We ran r²SCAN+SOC on a neutral vacant Mg site (Va_Mg) (site 1 of 3) in Mg9In4 (space group #87) (39-atom cell, Mg-rich) (remark: doubtful: it includes the strain energy of another functional's geometry) and found that its defect formation energy is 0.7 eV.

We ran PBEsol on a neutral C interstitial (C_i) in Zr4CO (space group #10) (24-atom cell, from the pure elements) and found that its defect formation energy is -1.9 eV.